Simulation summary

Ta2VO6 (P42/mnm) was studied in r²SCAN+U, where its shear modulus equals 93 GPa and its Young's modulus equals 243 GPa. HoICl₂ (C2/m) was studied in r²SCAN+rVV10, where its shear modulus equals 6 GPa and its Young's modulus equals 16 GPa. Within r2SCAN, α-VSr₂O₄ is found to have a shear modulus of 79 GPa and a Young's modulus of 201 GPa. HgCdSeS (R3m) was studied in r²SCAN+rVV10, where its shear modulus equals 14 GPa and its Young's modulus equals 39 GPa. OsNb₂Ti₈ (C2/m) was studied in r2SCAN, where its shear modulus equals 45.3 GPa and its Young's modulus equals 122 GPa. Fe₂CaAs₂ (I4/mmm) was studied in r2SCAN, where its shear modulus equals 24 GPa and its Young's modulus equals 63 GPa. Zr₃SiO (Cmcm) was studied in r2SCAN, where its shear modulus equals 93 GPa and its Young's modulus equals 234 GPa. Al₄Ga₂O₉ (C2/m) was studied in r2SCAN, where its shear modulus equals 101 GPa and its Young's modulus equals 259 GPa. RhPuB₄ (Pbam) was studied in r2SCAN, where its shear modulus equals 163 GPa and its Young's modulus equals 392 GPa. Within r2SCAN, AlOF (Pnma) is found to have a shear modulus of 65 GPa and a Young's modulus of 160 GPa. CuMn₂P₂O₈ (P2₁/c) was studied in r²SCAN+U, where its shear modulus equals 37 GPa and its Young's modulus equals 98 GPa. Within r²SCAN+U, V₃ZnO₈ (Iba2) is found to have a shear modulus of 46 GPa and a Young's modulus of 122 GPa.